DFT results

We ran r2SCAN on Ir₃Co₃W₂ (#6) and found that its maximum spin moment within an atomic sphere is 1.49 μB. When Y3MnInS7 (P63) is calculated with r2SCAN, the maximum spin moment within an atomic sphere is 4.21 μB, the average spin splitting within 1 eV below the valence band maximum is 0.012 eV, the mean spin-splitting energy over the first 1 eV of the unoccupied bands is 0.021 eV and the energy of the lowest competing magnetic order relative to the lowest altermagnetic order is 0.0 meV per magnetic atom. When Fe₂Ta₂Y (#139) is calculated with r2SCAN, the maximum spin moment within an atomic sphere is 1.24 μB. We ran r2SCAN on AlMnIr₂ (#123) and found that its maximum spin moment within an atomic sphere is 3.84 μB. When Cu2NiAlS4 (C2) is calculated with r2SCAN, the maximum spin moment within an atomic sphere is 1.27 μB. When NpPdCl₆ (#12) is calculated with r2SCAN+rVV10, the maximum spin moment within an atomic sphere is 2.83 μB. When Y3FeAl3Sn2 (P-62m) is calculated with r2SCAN, the maximum spin moment within an atomic sphere is 2.14 μB. When Ti₂CrNaO₆ (#15) is calculated with r2SCAN+U, the maximum spin moment within an atomic sphere is 2.42 μB.